Within hybrid DFT (HSE06), interstitial Ni in HfO2 [Pca21] (in the lowest form on its migration path) (remark: not checked against measurements) is found to have a relaxation volume in charge state 0 of 7.6 Å^3. Within DFT (r2SCAN), the As–vacancy pair in diamond (C) (in its lowest form at each charge) is found to have a relaxation volume in charge state 0 of 5.2 Å^3, a minimum dE_f/dε over defect orientations for biaxial tensile strain in the (001) plane, charge state 0 of -300 meV/%, a maximum dE_f/dε over defect orientations for biaxial tensile strain in the (001) plane, charge state 0 of -241 meV/%, a strain sensitivity of the defect formation energy under [110] uniaxial tensile stress, signed minimum over orientations (q = 0) of -319 meV/% and a highest slope of formation energy vs. tensile strain among defect orientations, uniaxial stress along [110], charge 0 of 37 meV/%. Cl on O's site in beta-Ga2O3 [C2/m] (in its lowest form at each charge) was studied in DFT (r2SCAN) (remark: not checked against measurements), where its relaxation volume (charge state +1, electron reservoir at the VBM) equals 9.7 Å^3, its relaxation volume in charge state +1 with the Fermi level at the conduction band minimum equals 16.9 Å^3, its dE_f/dε_∥ ((001) biaxial strain, tension positive, charge state +1, EF = E_VBM) equals -102 meV/% and its first derivative of the defect formation energy with respect to tensile strain, [100] uniaxial stress, q = +1, Fermi level pinned at the top of the valence band equals -5 meV/%. Interstitial O next to interstitial O in α-Al2O3 [R-3c] (in its lowest form at each charge) was studied in DD-r2SCAN (remark: not checked against measurements), where its relaxation volume (charge state +2, electron reservoir at the VBM) equals 22.7 Å^3 and its relaxation volume in charge state +2 with the Fermi level at the conduction band minimum equals 38.8 Å^3. A complex of a Mn interstitial and a substitutional Ga impurity in diamond cubic Si [Fd-3m, no. 227] (in its lowest form at each charge) was studied in hybrid DFT (HSE06), where its relaxation volume (charge state +1, electron reservoir at the VBM) equals 13.0 Å^3, its relaxation volume in charge state +1 with the Fermi level at the conduction band minimum equals 10.1 Å^3, its dE_f/dε_∥ ((001) biaxial strain, tension positive, charge state +1, EF = E_VBM) equals -100 meV/%, its minimum ∂E_form/∂ε over orientations, uniaxial tension along [110] with lateral relaxation, charge state +1, Fermi level at Ev equals -52 meV/% and its upper limit over orientations of the formation energy vs. tensile strain slope, uniaxial stress along [110], charge +1, Fermi energy at the valence band edge equals -41 meV/%. Ge substituting for As in zincblende GaAs [F-43m, no. 216] (in its lowest form at each charge) was studied in hybrid DFT (HSE06), where its relaxation volume (charge state -1, electron reservoir at the VBM) equals 1.8 Å^3, its relaxation volume in charge state -1 with the Fermi level at the conduction band minimum equals -17.0 Å^3, its dE_f/dε_∥ ((001) biaxial strain, tension positive, charge state -1, EF = E_VBM) equals -9 meV/% and its first derivative of the defect formation energy with respect to tensile strain, [110] uniaxial stress, q = -1, Fermi level pinned at the top of the valence band equals -4 meV/%. Within DFT-PBEsol, interstitial B in 4H-SiC [P63mc] (in the lowest form on its migration path) (remark: a rival form or path lies close; not checked against measurements) is found to have a relaxation volume (charge state +3, electron reservoir at the VBM) of 2.1 Å^3 and a relaxation volume in charge state +3 with the Fermi level at the conduction band minimum of 2.6 Å^3. Within DFT (r2SCAN), an Au interstitial in α-GaN (in its lowest form at each charge) (remark: not checked against measurements) is found to have a relaxation volume (charge state +1, electron reservoir at the VBM) of 23.7 Å^3, a relaxation volume in charge state +1 with the Fermi level at the conduction band minimum of 29.4 Å^3, a dE_f/dε_∥ ((001) biaxial strain, tension positive, charge state +1, EF = E_VBM) of -415 meV/%, a minimum ∂E_form/∂ε over orientations, uniaxial tension along [100] with lateral relaxation, charge state +1, Fermi level at Ev of -170 meV/% and an upper limit over orientations of the formation energy vs. tensile strain slope, uniaxial stress along [100], charge +1, Fermi energy at the valence band edge of -81 meV/%. A complex of a Cu interstitial and B substituting for Si in α-quartz SiO2 (in its lowest form at each charge) was studied in DD-r2SCAN (remark: not checked against measurements), where its relaxation volume (charge state +1, electron reservoir at the VBM) equals -10.5 Å^3 and its relaxation volume in charge state +1 with the Fermi level at the conduction band minimum equals 10.1 Å^3. A substitutional Zr impurity in alpha-Fe was studied in RPBE (remark: this method missed its lab check), where its defect relaxation volume equals 11.3 Å^3, its slope of the defect formation energy versus biaxial strain in the (110) plane (tensile positive) equals -139 meV/% and its formation energy change per unit tensile strain under [100] uniaxial stress equals -37 meV/%. Within hybrid DFT (HSE06), a Ge interstitial in MgO [Fm-3m, no. 225] (in the lowest form on its migration path) (remark: not checked against measurements) is found to have a relaxation volume (charge state +2, electron reservoir at the VBM) of 30.3 Å^3 and a relaxation volume in charge state +2 with the Fermi level at the conduction band minimum of 51.0 Å^3. Within DFT (r2SCAN), C substituting for N in wurtzite AlN (in its lowest form at each charge) (remark: not checked against measurements) is found to have a relaxation volume (charge state -1, electron reservoir at the VBM) of 4.3 Å^3, a relaxation volume in charge state -1 with the Fermi level at the conduction band minimum of -2.4 Å^3, a dE_f/dε_∥ ((001) biaxial strain, tension positive, charge state -1, EF = E_VBM) of -198 meV/% and a first derivative of the defect formation energy with respect to tensile strain, [100] uniaxial stress, q = -1, Fermi level pinned at the top of the valence band of -71 meV/%. Within hybrid DFT (HSE06), a complex of an O interstitial and a F interstitial in Ge-I (in its lowest form at each charge) is found to have a relaxation volume (charge state +1, electron reservoir at the VBM) of 26.0 Å^3, a relaxation volume in charge state +1 with the Fermi level at the conduction band minimum of 34.2 Å^3, a (dE_f/dε_∥)_min over orientations, (001) biaxial strain, tension positive, q = +1, EF = E_VBM of -157 meV/%, an upper bound over defect orientations of the formation energy change per unit tensile biaxial strain in the (001) plane, charge +1, Fermi level at VBM of -144 meV/%, a minimum ∂E_form/∂ε over orientations, uniaxial tension along [110] with lateral relaxation, charge state +1, Fermi level at Ev of -111 meV/% and an upper limit over orientations of the formation energy vs. tensile strain slope, uniaxial stress along [110], charge +1, Fermi energy at the valence band edge of -30 meV/%. Within DFT (r2SCAN), a Ge interstitial in m-ZrO2 (in the lowest form on its migration path) (remark: a rival form or path lies close; an unsure charge correction; not checked against measurements) is found to have a relaxation volume (charge state +4, electron reservoir at the VBM) of 10.5 Å^3 and a relaxation volume in charge state +4 with the Fermi level at the conduction band minimum of 11.0 Å^3. Within HSEsol, a complex of interstitial O and interstitial O in bixbyite In2O3 [Ia-3, no. 206] (in its lowest form at each charge) (remark: not checked against measurements) is found to have a relaxation volume in charge state 0 of 15.8 Å^3, a minimum dE_f/dε over defect orientations for biaxial tensile strain in the (001) plane, charge state 0 of -195 meV/%, a maximum dE_f/dε over defect orientations for biaxial tensile strain in the (001) plane, charge state 0 of -159 meV/%, a strain sensitivity of the defect formation energy under [110] uniaxial tensile stress, signed minimum over orientations (q = 0) of -119 meV/% and a highest slope of formation energy vs. tensile strain among defect orientations, uniaxial stress along [110], charge 0 of -14 meV/%. Within DFT (r2SCAN), W on Ni's site in Ni2Si [Pnma] (the 4c Ni site whose nearest neighbor is Si at 2.29 Å) is found to have a relaxation volume in a 192-site supercell of 8.0 Å^3, a d_min(defect–Si) of 2.43 Å, a displacement of the W defect atom from its site center of 0.12 Å and a Bader charge of the W defect atom of 0.27 e.